Calculated properties

According to r²SCAN, NiBe (Pm-3m) has a mean on site force constant (Ni) of 193 N/m and a mean on site force constant (Be) of 129 N/m.
According to r2SCAN+SOC, electrons in Sr4ZrN4 (P-1) has a Seebeck coefficient at 900 K (doping 1e+18 per cm³) of -524 μV/K, a Seebeck coefficient at 900 K (doping 1e+19 per cm³) of -329 μV/K and a Seebeck coefficient at 900 K (doping 1e+20 per cm³) of -150 μV/K.
At the r2SCAN+U level, CoMnSc2O6 (P21/c) shows a rms displacement along one axis at 0 K (Co) of 0.039 Å, a rms displacement along one axis at 0 K (Mn) of 0.034 Å, a rms displacement along one axis at 0 K (Sc) of 0.043 Å and a rms displacement along one axis at 0 K (O) of 0.054 Å.
According to r²SCAN, YB12 (Fm-3m) has a plasma energy of 5.4 eV, a root mean square Fermi speed of 1.09 ×10⁶ m/s, a states of both spins at Fermi level of 0.07 per eV per atom, an electron phonon coupling lambda of 0.28, a transport electron phonon coupling of 0.31 and a phonon energy below which half of the transport coupling lies of 42 meV.
At the HSE06+SOC level, n-type conduction in KNa3WO5 (C2/m) (remark: The electrons are so heavy that they may hop rather than move in bands, which the calculation assumes) shows a Seebeck coefficient at 300 K (doping 1e+18 per cm³) of -755 μV/K, a Seebeck coefficient at 300 K (doping 1e+19 per cm³) of -556 μV/K, a Seebeck coefficient at 300 K (doping 1e+20 per cm³) of -358 μV/K and a Seebeck coefficient at 300 K (doping 1e+21 per cm³) of -160 μV/K.
At the r2SCAN+rVV10 level, GeBr2F10 (P2_1/c) (remark: without LO-TO splitting) shows a highest zone-center phonon frequency of 720 cm⁻¹.
According to r²SCAN, Ni2AuGe4 (R-3m) has a root mean square Fermi speed of 0.78 ×10⁶ m/s, a coupling weighted logarithmic mean phonon energy of 12 meV, a coupling weighted root mean square phonon energy of 16 meV, a lambda times mean square phonon energy of 110 meV², a phonon energy below which half of lambda lies of 13 meV and a highest phonon energy of 32 meV.
According to r2SCAN+U, farringtonite-type Co3(PO4)2 (300 K) has a median free path (heat carriers) of 19 nm, a median speed (heat carriers) of 2.8 km/s and a median lifetime (heat carriers) of 6.1 ps.
According to r2SCAN+rVV10, SrV2F12 (P-4m2) has a computed least direct gap of 3.37 eV.
According to r2SCAN+U, Sr3Fe2PtO9 (P-3m1) (remark: has imaginary modes) has a most imaginary phonon frequency of -112 cm-1.
According to r2SCAN+rVV10, Rb2AgVSe4 (Fddd) (300 K) has a lattice thermal conductivity within one 100 nm grain (a) of 0.57 W/(m K), a lattice thermal conductivity within one 100 nm grain (b) of 0.28 W/(m K) and a lattice thermal conductivity within one 100 nm grain (c) of 0.29 W/(m K).
At the r2SCAN+U level, MnSnF6 (R-3) shows a highest phonon frequency of 630 cm-1, a highest longitudinal phonon frequency at gamma of 630 cm-1, a mean phonon frequency of 272 cm-1, a Debye temperature of the mean phonon frequency of 522 K, a widest phonon gap of 117 cm-1 and a zero point energy of 50.6 meV/atom.